At the hybrid DFT (HSE06) level, tetragonal ordered Si₀.₂₅Ge₀.₇₅O₂ (P-4) (+2.4% biaxial strain in the (001) plane, other dimensions held) shows a mean nearest-neighbour (NN) spacing of 1.690 Å, a shortest Si–neighbor distance in the first coordination shell of 1.624 Å and a d_max from Si to its first coordination shell of 1.624 Å.

According to r2SCAN+D3(BJ), monoclinic In₂Ga₂S₃Se (Cm) (+3% biaxial strain in the (100) plane, other dimensions held) has a mean nearest-neighbour (NN) spacing of 2.416 Å, a shortest Ga–neighbor distance in the first coordination shell of 2.331 Å and a d_max from Ga to its first coordination shell of 2.627 Å.

At the DFT (r2SCAN) level, cubic MoCd₄ (Im-3m) (on the lattice of MoIn4) shows a mean nearest-neighbour (NN) spacing of 2.753 Å and an average nearest-neighbor distance at the 2-coordinate Cd site of 2.753 Å.

At the hybrid DFT (HSE06) level, orthorhombic Ag₂ZnSiS₂Se₂ (Fmm2) (on the lattice of Ag2CdSiS2Se2) shows a mean nearest-neighbour (NN) spacing of 2.353 Å and an average nearest-neighbor distance at the 4-coordinate Zn site of 2.532 Å.

At the DFT (PBEsol) level, triclinic Ag₂AlAsS₄ (P1) (+2.4% biaxial strain in the (001) plane, other dimensions held) shows a mean nearest-neighbour (NN) spacing of 2.336 Å, a shortest S–neighbor distance in the first coordination shell of 2.212 Å and a d_max from S to its first coordination shell of 2.801 Å.

According to DFT (r2SCAN), monoclinic CdZn₂Te₃ (Cc) (+1.5% biaxial strain in the (001) plane, other dimensions held) has a mean nearest-neighbour (NN) spacing of 2.702 Å, a shortest Te–neighbor distance in the first coordination shell of 2.670 Å and a d_max from Te to its first coordination shell of 2.860 Å.

According to DFT (r2SCAN), cubic TiV₂Mo (Fm-3m) (on the lattice of TiNb2Mo) (remark: doubtful) has a mean nearest-neighbour (NN) spacing of 2.804 Å and an average nearest-neighbor distance at the 8-coordinate V site of 2.804 Å.

According to DFT (r2SCAN), tetragonal Cu₃AlS₄ (I-42m) (+2.25% uniaxial strain along [001], other dimensions held) has a mean nearest-neighbour (NN) spacing of 2.281 Å, a shortest Al–neighbor distance in the first coordination shell of 2.279 Å and a d_max from Al to its first coordination shell of 2.279 Å.

According to DFT (r2SCAN), tetragonal AgZr₃ (I4/mmm) (on the lattice of MgZr3) has a mean nearest-neighbour (NN) spacing of 3.138 Å and an average nearest-neighbor distance at the 12-coordinate Ag site of 3.170 Å.

At the DFT (r2SCAN) level, Ca2ScC3 (Immm) (on the lattice of Ca2ScO3) shows a mean nearest-neighbour (NN) spacing of 2.244 Å and an average nearest-neighbor distance at the 6-coordinate C site of 2.339 Å.

According to DFT (PBEsol), La2Sn2S3OCl2 (Pm) (on the lattice of La2Pb2S3OCl2) has a mean nearest-neighbour (NN) spacing of 2.589 Å and an average Sn-site bond length (first coordination sphere) of 2.683 Å.

At the DFT (r2SCAN) level, trigonal LiRhS₂ (P-3m1) (+4.5% shear strain between [0001] and [1-100]) shows a mean nearest-neighbour (NN) spacing of 2.432 Å, a shortest Rh–neighbor distance in the first coordination shell of 2.382 Å and a d_max from Rh to its first coordination shell of 2.398 Å.

At the DFT (r2SCAN) level, NbMnRuIr (F-43m) (+1% biaxial strain in the (111) plane, other dimensions held) shows a mean nearest-neighbour (NN) spacing of 2.692 Å, a shortest Ir–neighbor distance in the first coordination shell of 2.694 Å and a d_max from Ir to its first coordination shell of 2.718 Å.

At the DFT (r2SCAN) level, tetragonal CaYTiPt₂ (I-4m2) (on the lattice of CaScTiPt2) shows a mean nearest-neighbour (NN) spacing of 2.746 Å and an average nearest-neighbor distance at the 4-coordinate Y site of 2.643 Å.

At the r2SCAN+D3(BJ) level, trigonal ZrHf₂S₂Se₄ (P3m1) (on the lattice of ZrPt2S2Se4) shows a mean nearest-neighbour (NN) spacing of 2.587 Å and an average nearest-neighbor distance at the 6-coordinate Hf site of 2.605 Å.

According to DFT (PBEsol), Al3As2Bi (Imm2) (on the lattice of Al3As2Sb) has a mean nearest-neighbour (NN) spacing of 2.479 Å and an average nearest-neighbor distance at the 4-coordinate Bi site of 2.679 Å.

According to DFT (r2SCAN), InGaAlP3 (Cm) (on the lattice of InGaAlAs3) has a mean nearest-neighbour (NN) spacing of 2.477 Å and an average nearest-neighbor distance at the 4-coordinate P site of 2.519 Å.

According to DFT (r2SCAN), YRuSi (P4/nmm) (on the lattice of YFeSi) has a mean nearest-neighbour (NN) spacing of 2.565 Å and an average nearest-neighbor distance at the 4-coordinate Ru site of 2.380 Å.

According to DFT (r2SCAN), orthorhombic ordered Cs₀.₅Rb₀.₅Se (Pmc2₁) (on the lattice of CsRbTe2) has a mean nearest-neighbour (NN) spacing of 3.004 Å and an average Se-site bond length (first coordination sphere) of 2.433 Å.

According to DFT (r2SCAN), tetragonal AgCu₂InS₄ (I-42m) (on the lattice of AgCu2GaS4) has a mean nearest-neighbour (NN) spacing of 2.276 Å and an average nearest-neighbor distance at the 4-coordinate In site of 2.437 Å.

According to rVV10, trigonal WTiSe₃Te (P3m1) (-4.5% biaxial strain in the (0001) plane, other dimensions held) has a mean nearest-neighbour (NN) spacing of 2.615 Å, a shortest Te–neighbor distance in the first coordination shell of 2.794 Å and a d_max from Te to its first coordination shell of 2.806 Å.

According to DFT (r2SCAN), orthorhombic La₃YBi₄ (Cmmm) (+2.25% shear strain between [100] and [001]) has a mean nearest-neighbour (NN) spacing of 3.235 Å, a shortest La–neighbor distance in the first coordination shell of 3.254 Å and a d_max from La to its first coordination shell of 3.382 Å.

At the DFT (r2SCAN) level, rhombohedral Rh₂PtNiAl₄ (R-3m) (+3% shear strain between [1-100] and [0001]) shows a mean nearest-neighbour (NN) spacing of 2.526 Å, a shortest Al–neighbor distance in the first coordination shell of 2.493 Å and a d_max from Al to its first coordination shell of 3.098 Å.

At the DFT (r2SCAN) level, orthorhombic HfTaMo₄ (Cmmm) (on the lattice of TiTaMo4) shows a mean nearest-neighbour (NN) spacing of 2.708 Å and an average nearest-neighbor distance at the 8-coordinate Hf site of 2.792 Å.